Calculated properties

the reaction CH3CH2CH2* → CH3CH2CH* + H* on Ir(100) by RPBE//rev-vdW-DF2 (remark: not checked against measurements) -> reaction energy relative to isolated adsorbed species, without coadsorbate interactions -0.39 eV